First-principles data

Task: estimate the r2SCAN+rVV10 result for the reaction Sr-O + H2O → Sr-OH + H-O of one molecule with one Sr-O bond in SrTiO3 glass (at one 2.59 Å bond picked as typical, with the attacked Sr bonded to 7 O, and the leaving O to 1 Ti and 3 Sr at angles of 106°, 110° and 118° to the bond, at the transition state) (remark: a learned potential made the glass; other bonds change too; the attacked bond doesn't fully break).
Answer: Bader charge of the attacked Sr 1.62 e, Bader charge of the leaving O -1.33 e, Bader charge of the molecule's O -1.36 e and Bader charge of the transferred H 0.61 e